Simulation summary

Crystal  Symmetry  System  Functional  Work function Φ [eV]
hexagonal HoAl3  #194  (20-21)-oriented surface  r2SCAN meta-GGA  4.08
orthorhombic Rh2GeSb  #26  (110)-oriented surface  r2SCAN meta-GGA  4.77
monoclinic Ti2TaPtC2Bi  #10  (001)-oriented surface  r2SCAN meta-GGA  4.19
hexagonal ScAg3Hg2  #189  (10-10)-oriented surface  r2SCAN meta-GGA  4.28